Calculated properties

Si (Fd-3m), interstitial Co at the 90° Shockley partial, Burgers vector 1/6⟨112⟩, line along ⟨110⟩, glide plane (111), core structure: glide set, with the single-period reconstruction, one defect per 15.4 Å of line
functional: HSE06 on r²SCAN geometries
remark: not checked against measurements
most stable charge state (at the core, Fermi level at mid-gap): 0.00 e
most stable charge state (in the bulk, Fermi level at mid-gap): 1 e
transition level above the bulk valence band (+1/0, at the core): 0.55 eV
transition level above the bulk valence band (+1/0, in the bulk): 1.13 eV

single Si vacancy on Pd-terminated Pd2Si(11-20) (Fe2P type), ideal surface with the energetically preferred termination
functional: DFT-r2SCAN
remark: not checked against measurements; its lowest form is Pd vacancy plus Pd on Si's site; a lower path may exist; this ideal face wouldn't be stable in equilibrium; the crystal distorts easily, so it may depend on the cell
magnitude of the saddle's imaginary frequency (across [001]): 2.6 THz

overall reaction TiF4(g) + 4 SiH2Cl2(g) = TiSi2(s) + 2 SiF2(g) + 8 HCl(g)
functional: optB88-vdW//rev-vdW-DF2
remark: this method missed its lab check, putting depositions too far uphill
electronic reaction energy: 8.49 eV
reaction free energy with each gas at 1 bar (200 °C): 5.19 eV
reaction free energy with each gas at 1 bar (300 °C): 4.55 eV
reaction free energy with each gas at 1 bar (400 °C): 3.90 eV

N_O defect near the interface between amorphous HfO2 and the amorphous InGaZn4O7 beneath it, d = 0.2 Å from interface 2 into a-InGaZn4O7, first shell 2 Hf / 1 Zn
functional: DFT-r2SCAN
remark: one site in one model; shallow levels aren't counted; includes a wider rearrangement of the stack; a more oxidized form may be more stable
stable charge with the Fermi level at the VBM of amorphous InGaZn4O7: 5 e
stable charge with the Fermi level at the CBM of amorphous InGaZn4O7: 3 e

gas-phase reaction Mo(CO)5 + B(OH)(OSiH3)2 → MoH(OB(OSiH3)2)(CO)5, second reactant: a molecular model of boron's hydroxyl; surface modeled: silica
functional: r²SCAN-D4//ωB97X-D3(BJ)
remark: not checked against measurements; the path may end in a higher isomer of the product
reaction enthalpy at 298 K: -3.4 kJ/mol

cubic diamond (C), complex of Mg at a substitutional site and Ge at a substitutional site, M_tot = 1 μ_B at q = +1, M_tot = 0 μ_B at q = 0
functional: DD-r²SCAN
remark: it has rearranged away from the named sites; from an extrapolated curve; such barriers missed their lab check, and real ones can be far lower
classical capture barrier from the configuration-coordinate curves (hole capture at charge 0): 0.83 eV

one tantalum atom adsorbed on a 1T-phase HfS2 monolayer
functional: r²SCAN+rVV10
remark: this method missed its lab check on barriers
hopping diffusion barrier in the easiest direction: 1.101 eV

In-Zn-O in the amorphous phase (In:Zn at. ratio 2:1), O atom (of those within 4 Å) whose 1s level changes most at an O vacancy (charge +2)
functional: r²SCAN with a full core hole
remark: such values missed their lab check; a learned potential made the glass; some sites aren't minima in HSE06; some sites include a lasting rearrangement of the glass
shift of the onset of the O K-edge absorption (relative to the same atom without the defect, mean over 35 sites): -0.22 eV
shift of the onset of the O K-edge absorption (relative to the same atom without the defect, lowest of 35 sites): -1.20 eV
shift of the onset of the O K-edge absorption (relative to the same atom without the defect, highest of 35 sites): 0.49 eV
scatter (1σ) of the shift of the onset of the O K-edge absorption (over 35 sites): 0.36 eV
shift of the onset of the O K-edge absorption (relative to the same atom without the defect, mean over the 4 sites where it's bonded to 2 In and 1 Zn): -0.25 eV
shift of the onset of the O K-edge absorption (relative to the same atom without the defect, mean over the 3 sites where it's bonded to 2 In and 2 Zn): -0.20 eV

Sn-doped 2H-MoS2 (P63/mmc) with 4.17% of Mo sites substituted (7.7×10²⁰ cm⁻³), bulk layered crystal, periodic array of neutral dopants, at the undoped r2SCAN+rVV10 lattice, site symmetry mm2
functional: r²SCAN+rVV10
remark: not checked against measurements; another form is close in energy, and other methods may prefer it
mean nearest-neighbor distance of Sn: 2.529 Å
shortest nearest-neighbor distance of Sn: 2.516 Å
longest nearest-neighbor distance of Sn: 2.554 Å
displacement of Sn from the lattice site: 0.03 Å
magnetic moment per dopant: 1.95 μB
mean nearest-neighbor distance of the replaced atom in the undoped host: 2.405 Å

amorphous In-Zn oxide (In:Zn = 1:5), O atom (bonded to 4 Zn; 3.80 Å from the defect) at interstitial H (charge +1; as a hydroxyl; nearest metals Zn at 2.4 Å, Zn at 2.4 Å, Zn at 2.5 Å, In at 2.7 Å and Zn at 2.7 Å)
functional: LAK on r²SCAN geometries
remark: such values missed their lab check; a learned potential made the glass; the sign means little, as η is near 1
quadrupole coupling C_Q of ¹⁷O: -1.18 MHz

vitreous Si4O5N2, reaction Si-N + H2 → Si-H + H-N of one molecule with one Si-N bond, cleavage of one typical 1.73 Å bond between the attacked Si (bonded to 2 O, 2 N) and N (bonded to 3 Si, at 131° and 131° to the cleaved bond)
functional: r²SCAN+rVV10
remark: a learned potential made the glass
zero-point correction to the energy of the molecule beside the bond before it reacts (relative to the free gas and the empty glass): 0.07 eV

hafnon (HfSiO4), complex of antisite Si on the Hf sublattice and B incorporated on the Si sublattice, charge 0, spin 1/2, about C1 symmetry, nucleus: Si with 5 O at 1.68 to 1.86 Å, part of the defect, 1.68 Å from the atom with the most spin
functional: r²SCAN on HSE06 geometries
remark: a lower, rearranged state exists; the isotropic part lacks core polarization
isotropic ²⁹Si hyperfine coupling a: 39.1 MHz
axial ²⁹Si hyperfine coupling b (A∥ = a + 2b): 0.94 MHz

reaction 3 Rh(acac)3(g) + 4/3 Si3H8(g) → Rh3Si4(s) + 9 CH3CCH(g) + 9 CH2CO(g) + 5/6 H2(g) + 9 H2O(g), acac: acetylacetonate
functional: rev-vdW-DF2
remark: this method missed its lab check, putting depositions too far uphill
electronic reaction energy: 22.26 eV
reaction free energy with each gas at 1 bar (200 °C): 2.06 eV
reaction free energy with each gas at 1 bar (300 °C): -1.80 eV
reaction free energy with each gas at 1 bar (400 °C): -5.62 eV

α-quartz SiO2 (P3221), B on Si's site next to Ge on Si's site, net spin 1 μB at charge -2 and 0 μB at charge -3, in a metastable form at charge -3
functional: HISS
remark: one charge is never the lowest (negative U); the pair isn't bound at some charges; an unsure charge correction; one vibration describes it poorly; such barriers missed their lab check, and real ones can be far lower
classical capture barrier from the configuration-coordinate curves (electron capture at charge -2): 0.44 eV
Marcus capture barrier (electron capture at charge -2): 0.17 eV

clean Cu(100), surface Cu atom (bonded to 8 Cu, and to Cl of the adsorbate; 0.1 Å above the adsorbate-free surface's top heavy atom) beside intact adsorbed MoO2Cl2, 0.99 nm⁻² coverage
functional: r²SCAN on r²SCAN+rVV10 geometries
remark: at best metastable, as a reacted form is lower
Bader charge of Cu (ground state): 0.15 e
Bader charge of Cu (with the core hole, counting its charge): 0.64 e

Mg_4 on 2D hexagonal BN (monolayer), no chemical reaction with the support
functional: DFT-PBEsol
remark: the same calculation in r2SCAN+rVV10 missed its lab check; a larger cell may hold a lower, longer shape
energy of the heaped or upright form less the flat-lying form: -0.67 eV

wurtzite GaN (P63mc), As on N's site next to Li on Ga's site, charge +1, spin 1/2, about C1 symmetry, nucleus: As with 1 N at 2.01 Å, 1 Li at 2.32 Å and 2 Ga at 2.41 to 2.46 Å, part of the defect and with the most spin
functional: PBEsol on HSE06 geometries
remark: a lower, rearranged state exists; the isotropic part lacks core polarization; in a test radical the isotropic part was over 25% off the all-electron value
isotropic ⁷⁵As hyperfine coupling a: 194 MHz
axial ⁷⁵As hyperfine coupling b (A∥ = a + 2b): 135 MHz

the transition state of the gas-phase oxidative addition RhCl(PF3) + GeH4 → RhH(GeH3)Cl(PF3), triplet path, step 2 of 2
functional: ωB97X-D3(BJ)
magnitude of the imaginary frequency: 386 cm-1
total Hirshfeld charge on the first reactant's atoms: 0.02 e
net spin population on the first reactant's atoms: 1.68

short-circuited ZrN(111)/Ga0.67Sc0.33N(0001)/ZrN(111) capacitor with a wurtzite film and N-terminated electrodes, 8-cation-plane alloy slab with ordered zigzag chains of the minor cation, ZrN in the NaCl structure epitaxially strained to the slab, atomically abrupt contacts, no domain walls
functional: RPBE on r²SCAN+rVV10 geometries
remark: not checked against measurements; an electrode reconstructed
out-of-plane electric field in the film (negative if it opposes the polarization): -8.0 MV/cm

near-interface H interstitial at HfO2 on GaN(0001), 4.6 Å inside the amorphous HfO2 from interface 2, where it meets the N face (000-1) of GaN, charge +1 geometry bonded to 1 O, charge -1 geometry bonded to 3 Hf
functional: DFT-HSE06
remark: one site in one model; one charge is only metastable; the H stays a proton, with its electrons on the stack's own atoms; not converged with the cell's size; this method missed its lab check
transition level above valence band of GaN (+1/0): 3.74 eV
transition level below conduction band of GaN (+1/0): -0.53 eV
transition level above valence band of amorphous HfO2 (+1/0): 4.65 eV
transition level below conduction band of amorphous HfO2 (+1/0): 0.90 eV

amorphous In-Ga oxide (In:Ga = 1:2), O atom (of a hydroxyl; neighbours Ga at 1.90 Å (which has 4 O), Ga at 1.94 Å (4 O); H at 0.979 Å; 0.98 Å from the defect) at interstitial H (charge +1; as a hydroxyl; nearest metals Ga at 2.4 Å, Ga at 2.4 Å, Ga at 3.0 Å, Ga at 3.1 Å and In at 3.4 Å)
functional: r²SCAN with a full core hole
remark: such values missed their lab check; a learned potential made the glass
shift of the onset of the O K-edge absorption (relative to the same atom without the defect): 2.78 eV
shift of the centroid of the O K-edge absorption (relative to the same atom without the defect): 0.86 eV

single Sr atom on freestanding 1H-MoTe2 monolayer with one Te vacancy in the top Te layer, at the site where it settles coming from above
functional: r²SCAN+rVV10
remark: this method missed its lab check
height above the sheet's mid-plane: 2.68 Å

gaseous Mo(C4H6), name: (butadiene)molybdenum
functional: binary-encounter-Bethe (BEB) theory on G0W0 levels//ωB97X-D3(BJ)
remark: not checked against measurements; a ground state's spin is unsure
total electron-impact ionization cross section at 50 eV: 19.8 Å²
total electron-impact ionization cross section at 70 eV: 20.1 Å²
total electron-impact ionization cross section at 100 eV: 19.0 Å²
total electron-impact ionization cross section at 200 eV: 14.6 Å²
total electron-impact ionization cross section at 500 eV: 8.36 Å²
total electron-impact ionization cross section at 1000 eV: 5.02 Å²

hydroxylated anatase TiO2(001), with 4.7 terminal OH per nm², surface Ti atom (bonded to 5 O, and to Cl of the adsorbate; 1.6 Å below the adsorbate-free surface's top heavy atom) beside intact adsorbed MoO2Cl2, coverage 0.78 per nm²
functional: r²SCAN on r²SCAN+rVV10 geometries
remark: the real surface's full reconstruction is left out
Bader charge of Ti (ground state): 2.29 e
Bader charge of Ti (with the core hole, counting its charge): 2.09 e

In-Ga-O in the amorphous phase (In:Ga at. ratio 1:5), O atom (bonded to 2 In and 1 Ga; 3.06 Å from the defect) at an O vacancy (charge +2; the missing O was bonded to 3 Ga; nearest metals Ga at 1.9 Å, Ga at 1.9 Å, Ga at 2.0 Å, Ga at 3.5 Å and Ga at 3.6 Å)
functional: DFT-r2SCAN
remark: not checked against measurements; a learned potential made the glass; without the cell's charged background, about 0.2 eV higher per unit of positive charge; with the core hole its sign may differ
initial-state O 1s binding-energy shift (relative to its element's mean in the defect-free film): -0.32 eV
initial-state O 1s binding-energy shift (relative to the same atom without the defect): 0.11 eV

wurtzite AlN (P63mc), Sr on Al's site, charge +1, spin 1, about Cs symmetry, nucleus: Al with 4 N at 1.87 to 1.90 Å, 4.51 Å from the atom with the most spin, mean of 2 alike
functional: PBEsol on HSE06 geometries
quadrupole coupling eQVzz/h of ²⁷Al: -2.37 MHz
net spin on the atom (in its Voronoi cell): 0.006 electrons

zinc-blende GaP (F-43m), N on P's site next to Si on Ga's site, in its lowest form at each charge
functional: DD-r²SCAN
remark: not checked against measurements
transition level above valence band (0/-1): 1.83 eV
pressure coefficient of the transition level's height above the valence band (0/-1): 30 meV/GPa
pressure coefficient of the transition level's depth below the conduction band (0/-1): -48 meV/GPa

t-phase HfO2 (space group P42/nmc) with 6.25 cation% Sc and 3.12 cation% W, σ = 0, single SQS configuration, Hf29Sc2WO64
functional: HSE06 on r²SCAN+rVV10 geometries
remark: not checked against measurements
highest filled level relative to the polar Pca21 phase's (aligned at the anions): -0.14 eV
lowest empty level relative to the polar Pca21 phase's (aligned at the anions): 0.17 eV

polar orthorhombic (Pca21) ZrO2 with La on 6.25% of the cation sites and compensating vacancies on 1.56% of the O sites, clamped to the polar phase's (111) plane at 0% biaxial strain, in its own lowest orientation, one quasi-random Zr30La2O63 cell
functional: r²SCAN+rVV10
volume per cation site: 34.59 Å³
mean in-plane stress (positive if tensile): 0.1 GPa

reaction in which H2O2 in water oxidizes the aluminum–phosphorus bond of the AlP model cluster Al(OH)2(H2O)-PH2, microsolvated by 3 additional H2O, c(etchant) = 1 mol/L, oxidation in multiple steps
functional: ωB97M-V/SMD//B3LYP-D4
remark: this method missed its lab check; includes the metal's uptake of water; the metal may hold too few waters
Gibbs energy of the third intermediate relative to the separated reactants (with the bond whole and a new group other than water on the metal, 25 °C): -46.8 kJ/mol
Gibbs energy of the product complex relative to the separated reactants (25 °C): -426.1 kJ/mol

pristine (001) facet of m-HfO2, surface O atom (bonded to 2 Hf, and to Hf of the adsorbate; 0.1 Å above the adsorbate-free surface's top heavy atom) beside intact adsorbed HfCl4, 0.95 nm⁻² coverage
functional: PBEsol ΔSCF on r²SCAN+rVV10 geometries
remark: its lab check passed, but had no case like this; the surface is metastable, as it has a lower form; partly dissociated, with a bond stretched by over 18%; a bond of the surface opens
core-level O 1s binding energy (from the vacuum level of the adsorbate-free surface, calibrated to one measured line): 535.72 eV
core-level O 1s binding-energy shift (relative to the substrate's own line): -0.46 eV

hydroxylated (0001) surface of hexagonal La2O3 with 10.0 OH groups per nm², C atom (bonded to O and 2 C, and to O of the surface) of intact adsorbed acetylacetone (enol), 0.83 nm⁻² coverage
functional: r²SCAN+rVV10
remark: one of several forms of this termination; the surface is metastable, as it has a lower form; at best metastable, as a reacted form is lower; a bond of the surface opens
bond length C-O: 1.45 Å
shortest bond length C-C: 1.52 Å
longest bond length C-C: 1.53 Å
bond length C-O (to the surface): 1.40 Å
height above the adsorbate-free surface's top heavy atom: 0.9 Å